First-principles data

formula	space group	case	method	remark	relaxed ΔW_sep per S atom (bulk-to-surface E_seg, negative if embrittling) [eV]	change in relaxed work of separation ΔW_sep/W_sep,0 relative to the pure crystal [%]	relaxed cleavage energy (sum over both faces) [J m-2]
Si	Fd-3m	cleavage through a sheet of S on Si sites in the (111) plane, 1.95 S per nm² or 1 per 4 primitive cells of the plane, neutral cell, cut between atomic planes 2.36 Å apart	r2SCAN meta-GGA	not checked against measurements; may depend on the slab's thickness; less certain, as the guest may lift the face's reconstruction	-2.00	-20.6	2.41